Simulation summary

compound	symmetry	functional	r2SCAN-based critical temperature within the isotropic Migdal–Eliashberg formalism [K]
intermetallic LiAu8	I4/mmm, #139	isotropic Eliashberg theory in r2SCAN	0.0
intermetallic BaCd	Pm-3m, #221	isotropic Eliashberg theory in r2SCAN	0.3
Hf3Tc3BeGe2 (hafnium technetium beryllium germanide)	P-62m, #189	isotropic Eliashberg theory in r2SCAN	0.7
AlB2-type YB2	P6/mmm, #191	isotropic Eliashberg theory in r2SCAN	0.9